At the r²SCAN level, Ga2AlP3 [P3m1, trigonal] ((0001) biaxial strain, ε = +2%) shows a strain-induced change in total energy of 9.803 meV atom⁻¹ and an average in-plane normal stress (+ tensile, − compressive) of 3.853 GPa. At the GFN1-xTB (tight binding) level, InGa2N3 [I-4m2, tetragonal] ([001] axis strained uniaxially by -1.5%) shows a strain-induced change in total energy of 0.786 meV atom⁻¹ and a uniaxial stress σ (positive in tension) of -1.199 GPa. At the r²SCAN level, wurtzite beryllium monoxide [P6_3mc, hexagonal] (uniaxially strained by +2% along [1-100], zero transverse strain) shows a strain-induced change in total energy of 3.837 meV atom⁻¹ and a uniaxial stress σ (positive in tension) of 8.842 GPa. At the PET-OMat-S (machine-learned potential) level, TiV2MoO6 [R3, rhombohedral] ((11-20) biaxial strain, ε = +1.2%) shows a strain-induced change in total energy of 1.597 meV atom⁻¹ and an average in-plane normal stress (+ tensile, − compressive) of 2.094 GPa. At the rSCAN level, antiperovskite Ca3SnO ((111) biaxial strain, ε = -0.75%) shows a strain-induced change in total energy of 1.113 meV atom⁻¹ and an average in-plane normal stress (+ tensile, − compressive) of -1.170 GPa. According to rigid-ion Morse (force field), Ba3Sc4O9 [R-3, rhombohedral] ((11-20) in-plane biaxial strain of +4.5%, no out-of-plane cell relaxation) has a strain-induced change in total energy of 49.78 meV atom⁻¹ and an average in-plane normal stress (+ tensile, − compressive) of 10.80 GPa. At the PBEsol level, ordered CsCuTe0.75Se0.25 [Cm, monoclinic] ([100] axis strained uniaxially by -3%) shows a strain-induced change in total energy of 1.942 meV atom⁻¹ and a uniaxial stress σ (positive in tension) of -0.517 GPa. At the optB88-vdW level, CsClF6 [R-3, rhombohedral] ((0001) biaxial strain, ε = -1.6%) shows a strain-induced change in total energy of 2.378 meV atom⁻¹ and an average in-plane normal stress (+ tensile, − compressive) of -0.952 GPa. At the WC level, CsNa2BiBr6 [R3, rhombohedral] ((0001) biaxial strain, ε = -1.2%) shows a strain-induced change in total energy of 0.678 meV atom⁻¹ and an average in-plane normal stress (+ tensile, − compressive) of -0.270 GPa. According to r2SCAN+rVV10, Pb3CdSSe3 [Imm2, orthorhombic] ((001) biaxial strain, ε = +0.5%) has a strain-induced change in total energy of 0.587 meV atom⁻¹ and an average in-plane normal stress (+ tensile, − compressive) of 0.691 GPa. According to PET-OMat-S (machine-learned potential), ordered ZnS0.5Te0.5 [P3m1, trigonal] ((11-20) biaxial strain, ε = +2.4%) has a strain-induced change in total energy of 8.438 meV atom⁻¹ and an average in-plane normal stress (+ tensile, − compressive) of 2.259 GPa. According to GFN1-xTB (tight binding), zinc-blende indium mononitride (uniaxially strained by +2% along [110], zero transverse strain) has a strain-induced change in total energy of 2.328 meV atom⁻¹ and a uniaxial stress σ (positive in tension) of 2.346 GPa. At the PBEsol level, Sr2HfO4 [Pbam, orthorhombic] ((001) biaxial strain, ε = +1.5%) shows a strain-induced change in total energy of 4.913 meV atom⁻¹ and an average in-plane normal stress (+ tensile, − compressive) of 3.530 GPa. According to LDA, Zn3Cd2In2S8 [F222, orthorhombic] ((001) biaxial strain, ε = -3.6%) has a strain-induced change in total energy of 14.18 meV atom⁻¹ and an average in-plane normal stress (+ tensile, − compressive) of -3.003 GPa. According to r²SCAN, beta-BaHfP2O8 ((0001) biaxial strain, ε = -0.75%) has a strain-induced change in total energy of 1.251 meV atom⁻¹ and an average in-plane normal stress (+ tensile, − compressive) of -1.790 GPa. At the r²SCAN level, SrLa2S2F4 [I4/mmm, tetragonal] ((001) biaxial strain, ε = +1%) shows a strain-induced change in total energy of 1.699 meV atom⁻¹ and an average in-plane normal stress (+ tensile, − compressive) of 1.480 GPa. According to r²SCAN, Cu2CdGeSe3Te [Cm, monoclinic] ([010] axis strained uniaxially by +1%) has a strain-induced change in total energy of 0.496 meV atom⁻¹ and a uniaxial stress σ (positive in tension) of 0.650 GPa. According to PBEsol, ordered Mg0.5Cd0.25Zn0.25Te [P-4m2, tetragonal] ((110) in-plane biaxial strain of +3%, no out-of-plane cell relaxation) has a strain-induced change in total energy of 14.35 meV atom⁻¹ and an average in-plane normal stress (+ tensile, − compressive) of 2.311 GPa. At the r²SCAN level, CdPb2S3 [Immm] (-0.8% biaxial strain in the (001) plane) shows a strain-induced change in total energy of 1.086 meV atom⁻¹ and an average in-plane normal stress (+ tensile, − compressive) of -0.902 GPa. At the PBEsol level, GeSi3 [P2/m] (-0.5% biaxial strain in the (010) plane) shows a strain-induced change in total energy of 0.635 meV atom⁻¹ and an average in-plane normal stress (+ tensile, − compressive) of -0.988 GPa. At the r2SCAN+D3(BJ)-ATM level, TiAu4 [I4/m, tetragonal] ((110) biaxial strain, ε = +2.4%) shows a strain-induced change in total energy of 10.99 meV atom⁻¹ and an average in-plane normal stress (+ tensile, − compressive) of 4.242 GPa. According to r2SCAN+SOC, In4Al2NSbAs4 [Pm] (+1% uniaxial strain along [100]) has a strain-induced change in total energy of 0.608 meV atom⁻¹ and a uniaxial stress σ (positive in tension) of 0.791 GPa. According to SevenNet-0 (machine-learned potential), Mo3Cr [Immm, orthorhombic] ((001) in-plane biaxial strain of +2%, no out-of-plane cell relaxation) (remark: doubtful: it relaxed to a cell whose proportions differ from the given one's by over 8%) has a strain-induced change in total energy of 17.08 meV atom⁻¹ and an average in-plane normal stress (+ tensile, − compressive) of 8.684 GPa. According to PET-OMat-S (machine-learned potential), CsRbHCl [R3m] (+0.8% biaxial strain in the (0001) plane) has a strain-induced change in total energy of 0.208 meV atom⁻¹ and an average in-plane normal stress (+ tensile, − compressive) of 0.113 GPa. At the AM05 level, Cu4Sn [I4/m, tetragonal] ((001) biaxial strain, ε = +1.6%) (remark: doubtful) shows a strain-induced change in total energy of 1.703 meV atom⁻¹. At the PBEsol level, KNa2Au3P2 [R-3m, rhombohedral] ([1-100]–[0001] shear strain: +3%) shows a strain-induced change in total energy of 1.058 meV atom⁻¹ and a shearing stress of 0.499 GPa. At the MACE-MPA-0 (machine-learned potential) level, zinc tantalate [P4_2/mnm, tetragonal] ([001] axis strained uniaxially by +3%) shows a strain-induced change in total energy of 8.753 meV atom⁻¹ and a uniaxial stress σ (positive in tension) of 7.760 GPa. At the SCAN level, HfPtSi [F-43m, cubic] ([001] axis strained uniaxially by -1%) shows a strain-induced change in total energy of 0.989 meV atom⁻¹ and a uniaxial stress σ (positive in tension) of -1.763 GPa. According to r²SCAN, ordered Mg0.5Zn0.5S0.75Se0.25 [P3m1, trigonal] ([11-20] axis strained uniaxially by +1%) has a strain-induced change in total energy of 0.472 meV atom⁻¹ and a uniaxial stress σ (positive in tension) of 0.685 GPa. At the r2SCAN+D4 level, MgCu2In2S5 [Cm] (+4.5% biaxial strain in the (010) plane) shows a strain-induced change in total energy of 31.91 meV atom⁻¹ and an average in-plane normal stress (+ tensile, − compressive) of 5.168 GPa. According to PET-OMAD-S (machine-learned potential), ordered ZnYCuAs1.5P0.5 [Cm, monoclinic] ((001) biaxial strain, ε = -2%) has a strain-induced change in total energy of 4.379 meV atom⁻¹ and an average in-plane normal stress (+ tensile, − compressive) of -1.995 GPa. According to optB88-vdW, magnesium metasilicate [C2/m, monoclinic] ((001) biaxial strain, ε = +2.4%) has a strain-induced change in total energy of 10.35 meV atom⁻¹ and an average in-plane normal stress (+ tensile, − compressive) of 6.483 GPa.